With revPBE, we obtain for wurtzite CuCl (P6<sub>3</sub>mc) (+1.6% uniaxial strain along [1-100]) a hole effective mass (harmonic mean over directions) of 1.350 m_0, a total energy per atom referenced to zero strain of 0.399 meV/atom and a uniaxial stress (tension positive) of 0.380 GPa. In experiments on unstrained CuCl (F-43m), the hole mass is 1.8 m_e (single crystal). Calculations on the lithium gallium oxide LiGaO<sub>2</sub> (P4/mmm) (+1.6% uniaxial strain along [001]) with PBE+D3 (remark: doubtful) yield a hole effective mass (harmonic mean over directions) of 1.214 m_0, a total energy per atom referenced to zero strain of 3.139 meV/atom and a uniaxial stress (tension positive) of 7.288 GPa. Calculations on Zr<sub>4</sub>O<sub>7</sub>Se (Pmm2) with PBEsol yield a hole effective mass (harmonic mean over directions) of 0.872 m_0. Calculations on the aluminum gallium arsenide Al<sub>2</sub>GaAs<sub>3</sub> (Imm2) with PBEsol yield a hole effective mass (harmonic mean over directions) of 0.184 m_0. With SCAN, we obtain for the lanthanum yttrium aluminum oxide LaYAl<sub>2</sub>O<sub>6</sub> (P-3m1) a hole effective mass (harmonic mean over directions) of 1.754 m_0. With GLLB-SC, we obtain for the potassium scandium hafnium oxide KScHf<sub>2</sub>O<sub>6</sub> (Amm2) (at 5 GPa) a hole effective mass (harmonic mean over directions) of 2.029 m_0. With PBEsol, we obtain for the sodium lithium selenide NaLiSe<sub>2</sub> (P6<sub>3</sub>/mmc) a hole effective mass (harmonic mean over directions) of 0.657 m_0. Calculations on AgHF<sub>2</sub> (R-3m) with PBEsol (remark: doubtful) yield a hole effective mass (harmonic mean over directions) of 5.042 m_0. With PBEsol, we obtain for HfSnSi2O8 (I-4m2) a hole effective mass (harmonic mean over directions) of 2.233 m_0. Calculations on petedunnite (CaZnSi2O6) (C2/c) (+1.5% shear strain between [100] and [010]) with r2SCAN yield a hole effective mass (harmonic mean over directions) of 2.463 m_0, a total energy per atom referenced to zero strain of 0.444 meV/atom and a τ of 0.854 GPa. Calculations on WMoS2Te2 (Cm) (+1.5% biaxial strain in the (100) plane, other dimensions held) with r2SCAN yield a hole effective mass (harmonic mean over directions) of 1.185 m_0. With revPBE, we obtain for GeTi<sub>3</sub>O<sub>8</sub> (Pmmm) a hole effective mass (harmonic mean over directions) of 2.060 m_0. With PBEsol, we obtain for the tin zirconium lead oxide Sn<sub>2</sub>ZrPbO<sub>6</sub> (Fm-3m) a hole effective mass (harmonic mean over directions) of 0.454 m_0. Calculations on ScGe<sub>2</sub>SbS<sub>5</sub> (P3m1) with rev-vdW-DF2 yield a hole effective mass (harmonic mean over directions) of 1.277 m_0. Calculations on Hf<sub>3</sub>Si<sub>3</sub>N<sub>8</sub> (C2) with PBE (remark: doubtful) yield a hole effective mass (harmonic mean over directions) of 1.436 m_0. With PBEsol, we obtain for ZrGeO<sub>4</sub> (Cmmm) a hole effective mass (harmonic mean over directions) of 1.697 m_0, a polycrystalline shear modulus in the Voigt-Reuss-Hill approximation of 109.6 GPa, an aggregate Young's modulus Y (VRH) of 282.6 GPa, a Poisson's ratio (Voigt–Reuss–Hill average) of 0.289 and a polycrystalline P-wave velocity of 8.064 km s⁻¹.